DFT results

At the HSE06 level, NaMoIn2F6 (P4/mmm) (P4/mmm order with 67% unlike pairs) shows a maximum local spin moment of 2.588 μB and an energy relative to the Fm-3m ordering of 64.70 meV atom⁻¹.

According to r2SCAN+D3(BJ), α-oxygen (O) (+2% [010] uniaxial strain, lateral dimensions fixed) has a maximum local spin moment of 0.659 μB.

According to HSE06, trigonal GaNiKF6 (P312) (magnetic configuration: parallel) has a maximum local spin moment of 1.788 μB.

At the DSH level, orthorhombic VMgO3 (Cmcm) (biaxial ε_∥ = -2%, (010) plane) shows a maximum local spin moment of 1.069 μB and a median energy of optical transitions of 13.56 eV.

At the N12-SX level, monoclinic cobalt pyrophosphate (C2/m) (magnetic configuration: parallel) shows a maximum local spin moment of 2.730 μB.

According to HSE06, Mo3Cr2C2N3 (I4mm) (remark: doubtful) has a maximum local spin moment of 2.867 μB.

According to v2-sregTM, rhombohedral GaVO3 (R3c) (at the lattice parameters of AlGaO3) has a maximum local spin moment of 1.811 μB.

According to HISS, triclinic Sn2VTaSe8 (P-1) has a maximum local spin moment of 1.942 μB.

According to HSE06, Mn2CoN (P-6m2) (on the lattice of Mn2IrN) has a maximum local spin moment of 3.351 μB.

According to PBEsol+U, orthorhombic TiHf2O5 (Cmc21) has a maximum local spin moment of 1.663 μB.

According to GGA-PBEsol, rhombohedral GaCrB2O6 (R-3) (magnetic configuration: parallel) has a maximum local spin moment of 2.804 μB.

At the HSE06 level, tetragonal SnMnNa2S4 (I-4) shows a maximum local spin moment of 4.389 μB and a median energy of optical transitions of 7.117 eV.